compound  system  method  remark  result
initially bare Cu(100), after adsorbing 3.9 I per nm²  reaction I(g) → I(surface), 1.01 nm² cell  r2SCAN+rVV10  this method missed its lab check  mean reaction energy (from zero up to this coverage) -3.36 eV
Si(111), with one H on each top Si atom, after adsorbing 5.2 H per nm²  reaction H(g) → H(surface), 1.15 nm² cell  r2SCAN+rVV10  this method missed its lab check on metals; a rebuilt layer, which a real surface needn't reach  mean reaction energy (from zero up to this coverage) -2.24 eV
bare Al(111) following bromine adsorption, 10.9 × 10¹⁴ cm⁻² Br added  reaction HBr(g) → Br(surface) + 1/2 H2(g), simulation cell with a 0.83 nm² cross-section parallel to the surface  rev-vdW-DF2//r2SCAN+rVV10  r2SCAN+rVV10 missed its lab check; a rebuilt layer, which a real surface needn't reach  mean reaction energy (from zero up to this coverage) -1.34 eV
rearranged form of bare monoclinic HfO2(001), after replacing 11.4 O per nm² by 2 F each  reaction O(surface) + 2 HF(g) → 2 F(surface) + H2O(g), 1.05 nm² cell  RPBE//r2SCAN+rVV10  not checked against measurements; a rebuilt layer, which a real surface needn't reach  mean reaction energy (from zero up to this coverage) -1.28 eV; mean reaction energy (from 8.5 per nm² up to this coverage) -0.66 eV